DFT results

When the oxygen vacancy complexed with nitrogen in the vicinity of the interface of amorphous Al2O3 with bixbyite-type In2O3(001) (a-Al2O3 side of interface 1, d = 1.2 Å) is calculated with HSE06 (remark: one site in one model; a lower structure may be missing; not checked against measurements), the energy gain on capture of a free N atom (positive if bound) without change of the charge state +2 is 1.47 eV, the energy released on capturing an isolated nitrogen atom from vacuum (E_F − E_V = 0 in bixbyite In2O3) is 2.79 eV, the energy cost of removing the bound N as a free atom with E_F at mid-gap of bixbyite-phase In2O3 is 1.49 eV and the binding energy relative to an isolated N atom with the Fermi level at the conduction band minimum of bixbyite In2O3 (positive = bound) is 2.69 eV. We ran HISS on N-decorated O vacancy near the interface of amorphous Al2O3 on amorphous InGaZnO4 (a-Al2O3 side of interface 1, d = 2.0 Å) (remark: one site in one model; includes a wider rearrangement of the stack; not checked against measurements) and found that its energy gain on capture of a free N atom (positive if bound) without change of the charge state +1 is 4.11 eV and its energy gain on capture of a free N atom (positive if bound) without change of the charge state 0 is 4.64 eV.